{"formula": "breakdown of CHCHCCHCHCHCCH already adsorbed on rhodium (100) into CHCCHCHCHCCH* and CH*", "xc": "harmonic transition-state theory on rev-vdW-DF2", "remark": "this method missed its lab check on barriers", "log10 k_fwd (s⁻¹) at 200 °C": 2.1, "log10 k_fwd (s⁻¹) at 300 °C": 4.1, "log10 k_fwd (s⁻¹) at 400 °C": 5.5, "log₁₀(k_−1/s⁻¹), reverse step, per site with θ = 1 for each reacting adsorbate, T = 300 °C": -1.9}
{"formula": "oxidative addition reaction RhH(CO)3 + Cl2 → RhHCl2(CO)3 in the gas phase", "xc": "PW6B95-D3(BJ)//ωB97X-D3(BJ)", "remark": "the same calculation in ωB97M-V missed its lab check on activation energies; spin-contaminated", "ΔH‡(298 K) relative to separated reactants on the singlet surface [kJ/mol]": 72.5}
{"formula": "bare w-ZnO(10-10)", "case": "ordered monolayer of the alcohol C8H18O (R-OH → RO* + H*, R = octyl, H* on a surface anion), 4.47 molecules per nm², 3 per cell", "xc": "rev-vdW-DF2", "remark": "this kind of calculation missed its lab check; such tilts were far too large; protons moved, so the layer isn't quite the equation's product", "tail tilt ⟨θ⟩ from the surface normal [deg]": 41.7}
{"formula": "third transition state (TS3) on the pathway in which HF2⁻ attacks Ti(OH)2F-OTi(OH)3 (a cluster representing TiO2) in water and cleaves its Ti–O bond", "case": "3 further explicit waters, etchant at 1 mol/L, a path on which the metal first binds the new group; at this point: Ti-O breaks", "xc": "ωB97M-V/SMD//B3LYP-D4", "Ti-O Wiberg bond order (bond to the leaving group)": 0.04}
{"formula": "V_Mo near the a-SiO2/1L-MoS2 interface", "case": "3.1 Å into the monolayer MoS2 from interface 1, at a site bonded to 6 S, Fermi level at the VBM of monolayer MoS2, against bcc Mo", "xc": "HSE06+D3(BJ)", "remark": "one site in one model; includes a wider rearrangement of the stack; the carrier is trapped on other atoms nearby; not converged with the cell's size; a hybrid's energy for a metal is a doubtful reference; not checked against measurements", "E^f (q = -3) [eV]": 12.67}
{"formula": "a shorted capacitor of wurtzite Al0.75Y0.25N (0001) between B-ended ZrB2(0001) electrodes", "case": "8 cation planes thick, ordered alloy with zigzag chains of the rarer cation, AlB2-type ZrB2 strained to fit the film, abrupt single-domain model, planes counted from the interface that the polarization points away from", "xc": "r²SCAN+rVV10", "remark": "not checked against measurements; the electrode is strained by up to 5.6%", "out-of-plane polar displacement of cations relative to anions in cation layer 1 [Å]": 0.52, "out-of-plane polar displacement of cations relative to anions in cation layer 2 [Å]": 0.61, "out-of-plane polar displacement of cations relative to anions in cation layer 3 [Å]": 0.60, "out-of-plane polar displacement of cations relative to anions in cation layer 4 [Å]": 0.59, "out-of-plane polar displacement of cations relative to anions in cation layer 5 [Å]": 0.60, "out-of-plane polar displacement of cations relative to anions in cation layer 6 [Å]": 0.60}
{"formula": "uncoated rutile-phase SnO2(110)", "case": "ordered monolayer of the thiol C11H22S (R-SH → RS* + H*, R = undec-10-enyl, H* on a surface anion)", "xc": "r²SCAN+rVV10 on rev-vdW-DF2 geometries", "remark": "this kind of calculation missed its lab check; sensitive to the slab's thickness", "energetically most favorable coverage on a per-molecule basis (out of 2.33, 3.11 and 4.66) [molecules/nm²]": 2.33}
{"formula": "amorphous In-Ga-Zn oxide (In:Ga:Zn = 1:4:1)", "case": "12 In atoms, defect-free, quenched sample 6", "xc": "r²SCAN with semicore states", "remark": "such values missed their lab check, which had only other elements; a learned potential made the glass", "mean absolute ¹¹⁵In quadrupolar coupling constant C_Q over all sites [MHz]": 200, "mean absolute ¹¹⁵In quadrupolar coupling constant C_Q over the 6 sites coordinated by 5 O atoms [MHz]": 210, "mean absolute ¹¹⁵In quadrupolar coupling constant C_Q over the 4 sites coordinated by 6 O atoms [MHz]": 183}
{"formula": "monoclinic hafnium oxide", "case": "pair made of Hf-site Si and Hf-site Nb (Si_Hf–Nb_Hf), net spin 2 μB at charge -1 and 1 μB at charge -2, in a metastable form at charge -2", "xc": "DD-r²SCAN", "remark": "the host also self-traps holes; such values missed their lab check", "classical (Franck-Condon) emission energy for radiative hole capture at charge -2 [eV]": 5.08}
{"formula": "OH-terminated α-cristobalite SiO2(101), 4.9 single SiOH/nm²", "case": "reaction O-V(NMe2)3* + H2O → O-V(NMe2)2(OH)* + HNMe2 (co-reactant's ligand exchange; following O-H* + V(NMe2)4 → O-V(NMe2)3* + HNMe2; the grafted V is bonded to one O of the surface), 1.63 nm² cell", "xc": "r²SCAN+rVV10", "remark": "the reference surface isn't in its lowest form; the reference surface relaxed to a lower form", "lower bound on ν‡ (imaginary mode, absolute value) [cm⁻¹]": 202}
{"formula": "wurtzite AlN", "sg": "P63mc", "case": "Na on Al's site, net spin 2 μB at charge 0 and 1 μB at charge -1, in a metastable form at charge -1", "xc": "DD-r²SCAN", "remark": "from an extrapolated curve; such barriers missed their lab check, and real ones can be far lower", "ΔEb for hole capture, q = -1 (classical, from potential energy curves along the configuration coordinate) [eV]": 0.60}
{"formula": "wurtzite Zn0.67Mg0.33O with aluminum substituted on 8.33% of cation sites and a compensating cation-vacancy concentration of 4.17% of cation sites", "case": "stress-free, one quasi-random Zn26Mg16Al4O48 cell, lowest unconstrained path found for polarization reversal in 48 formula units", "xc": "DFT-LDA", "remark": "not checked against measurements", "switching barrier Eb [meV per formula unit]": 18.3}